We ran modified Tersoff (force field) on hexagonal diamond Si (P6_3/mmc) (under uniaxial strain of +0.8% in the [0001] direction) and found that its lowest zone-centre optic mode frequency (negative when imaginary) is 198.4 cm^-1.
We ran SevenNet-0+D3(BJ) (machine-learned potential) on RbKSn2O3 (R-3m) (+1% biaxial strain in the (0001) plane, other dimensions held) and found that its lowest zone-centre optic mode frequency (negative when imaginary) is 25.72 cm^-1.
When As4 B3 In2 N1 (R3m) is calculated with PET-OMAD-S (machine-learned potential), the lowest zone-centre optic mode frequency (negative when imaginary) is -33.15 cm^-1.
We ran GGA-PBEsol on Cs2NaInCl6 (Fm-3m) and found that its lowest zone-centre optic mode frequency (negative when imaginary) is 20.78 cm^-1, its average high-frequency dielectric constant is 2.977, its directionally averaged long-wavelength refractive index is 1.725 and its birefringence Δn (ne − no) is 0.000.
When O4 Ta1 W1 (Cmmm) is calculated with GGA-PBEsol, the lowest zone-centre optic mode frequency (negative when imaginary) is 125.1 cm^-1.
When Ga5AlN6 (Cm) is calculated with GFN1-xTB (tight binding), the lowest zone-centre optic mode frequency (negative when imaginary) is 96.43 cm^-1.
We ran PET-MAD-S 1.6 (machine-learned potential) on ordered Ge2.5Sn0.5N4 (Pm) and found that its lowest zone-centre optic mode frequency (negative when imaginary) is 83.75 cm^-1.
When SnZr2WS8 (P3m1) is calculated with GFN1-xTB (tight binding) (remark: doubtful: it relaxed to a cell whose proportions differ from the given one's by over 8%), the lowest zone-centre optic mode frequency (negative when imaginary) is 14.87 cm^-1.
When Ge1 S1 Se1 Sn1 (R3m) is calculated with optB88-vdW, the lowest zone-centre optic mode frequency (negative when imaginary) is 62.87 cm^-1.
We ran PET-OMat-S (machine-learned potential) on C1 N2 Nb1 Ta2 (Imm2) and found that its lowest zone-centre optic mode frequency (negative when imaginary) is 144.0 cm^-1.
When Cu2Al3 (P-3m1) (+1.6% biaxial strain in the (0001) plane, other dimensions held) is calculated with r²SCAN, the lowest zone-centre optic mode frequency (negative when imaginary) is 115.1 cm^-1.
When tetragonal La2CoO4 (I4/mmm) is calculated with CHGNet 0.3.0 (machine-learned potential), the lowest zone-centre optic mode frequency (negative when imaginary) is 83.26 cm^-1.
We ran PBE+D3(BJ) on WMoSe4 (Pmma) (+1% biaxial strain in the (001) plane) and found that its lowest zone-centre optic mode frequency (negative when imaginary) is 25.14 cm^-1.
When Mg1 Sc2 Tl1 (Fm-3m) (lattice parameters set to Li2MgTl values) is calculated with GGA-PBEsol, the lowest zone-centre optic mode frequency (negative when imaginary) is 170.1 cm^-1.
When MgZn2Se3 (P3m1) is calculated with r²SCAN, the lowest zone-centre optic mode frequency (negative when imaginary) is 48.08 cm^-1.
We ran SevenNet-0 (machine-learned potential) on Mg3GaN (Pm-3m) and found that its lowest zone-centre optic mode frequency (negative when imaginary) is 91.14 cm^-1.